Computed values

- Pd5Ag2Au5 in P-4m2, compare: elements: DFT (PBEsol) PBEsol band gap 0.00 eV